{"compound": "OH-terminated α-cristobalite SiO2(101) bearing 4.9 single Si–OH groups per square nanometer", "system": "Cl atom (in Cl3HHfLaO2; bonded to Hf and La) of the adsorbed product of the step La-O-H* + HfCl4 → La-O-HfCl3* + HCl (earlier: LaCp3 binds at O-H and loses Cp as CpH, then H2O replaces the grafted group's Cp with OH, releasing CpH (twice)), coverage 0.61 per nm²", "method": "r2SCAN+rVV10", "remark": "the product may have lower forms", "interatomic distance between bonded Cl and Hf atoms [angstrom]": 2.46, "interatomic distance between bonded Cl and La atoms [angstrom]": 3.04, "height along the surface normal, measured from the adsorbate-free slab's topmost heavy atom [angstrom]": 3.3}
{"compound": "hydroxylated m-HfO2(-111) with terminal and bridging OH coverages of 2.3 and 2.3 nm⁻²", "system": "Cl atom (in Cl3Hf; bonded to Hf, and to Hf of the surface; one of 2 alike) of reacted HfCl4 (split into Cl3Hf (on Hf and O) and Cl (on Hf)), coverage 0.76 per nm²", "method": "r2SCAN+rVV10", "remark": "other products may be lower", "interatomic distance between bonded Cl and Hf atoms [angstrom]": 2.45, "d(Cl–Hf_surf) [angstrom]": 2.79, "height along the surface normal, measured from the adsorbate-free slab's topmost heavy atom [angstrom]": 0.9}
{"compound": "(10-10) face of beta-Si3N4 bearing 4.5 NH2 and 4.5 NH species per square nanometre", "system": "Cl atom (in Cl3Hf; bonded to Hf) of the adsorbed product of the step N-H* + HfCl4 → N-HfCl3* + HCl, coverage 0.76 per nm²", "method": "r2SCAN+rVV10", "remark": "the product may have lower forms", "interatomic distance between bonded Cl and Hf atoms [angstrom]": 2.32, "height along the surface normal, measured from the adsorbate-free slab's topmost heavy atom [angstrom]": 3.2}
{"compound": "hydroxyl-covered (0001) face of alpha-Al2O3 bearing 15.3 bridged OH groups per square nanometre", "system": "Cl atom (in Cl2Hf; bonded to Hf) of the adsorbed product of the step O-H* + O-HfCl3* → (O)2HfCl2* + HCl (earlier: HfCl4 binds at O-H and loses Cl as HCl), coverage 0.73 per nm²", "method": "r2SCAN+rVV10", "remark": "the product may have lower forms", "interatomic distance between bonded Cl and Hf atoms [angstrom]": 2.41, "height along the surface normal, measured from the adsorbate-free slab's topmost heavy atom [angstrom]": 3.0}
{"compound": "bare Mo(110)", "system": "Cl atom (in Cl3Hf; bonded to Hf) of the adsorbed product of the step HfCl4 → HfCl3* + Cl*, coverage 0.89 per nm²", "method": "r2SCAN+rVV10", "remark": "the product may have lower forms", "interatomic distance between bonded Cl and Hf atoms [angstrom]": 2.34, "height along the surface normal, measured from the adsorbate-free slab's topmost heavy atom [angstrom]": 4.0}